Computed values

With GGA-PBEsol, we obtain for a monoclinic copper iodide Cu2I3(010) slab (Cc) (6.1 Å film) a theoretical band gap of 0.00 eV.

With GGA-PBEsol, we obtain for AgAu3Sn2S4Te2 (P1) a theoretical band gap of 0.52 eV.

With optPBE-vdW, we obtain for Al2B6P2Sb5As (Cm) a theoretical band gap of 0.00 eV.

With r²SCAN, we obtain for the (10-11) surface of MgFe6Ge4 (R-3m) (4.2 Å film) a theoretical band gap of 0.00 eV.

Calculations on a trigonal Ti-Ta-Sn compound Ti3TaSn2(10-10) slab (P-3m1) (16.1 Å film) with HSE yield a theoretical band gap of 0.00 eV.

Calculations on tetragonal zirconium tungsten silicide Zr2WSi2 (P4/mbm) with r²SCAN yield a theoretical band gap of 0.00 eV.

With HSE03, we obtain for the (11-20) surface of InGa3N2As2 (P3m1) (3.6 Å film) a theoretical band gap of 2.42 eV.

Calculations on an orthorhombic Ti-Co-Cu compound Ti5Co6Cu(001) slab (Immm) (6.0 Å film) with GGA-PBEsol yield a theoretical band gap of 0.00 eV.

Calculations on rhombohedral copper tin chloride Cu2SnCl6 (R-3) with r2SCAN+rVV10 yield a theoretical band gap of 0.90 eV.

With HSE, we obtain for orthorhombic Al5P2As3 (Imm2) a theoretical band gap of 2.02 eV.

Calculations on a (110)-oriented film of Zr-Mn-Rh compound Zr2MnRh (about 11 Å thick, with Fe for the outermost Mn) with HSE yield a theoretical band gap of 0.00 eV.

With HSE, we obtain for half-Heusler TiNiSi a theoretical band gap of 1.05 eV.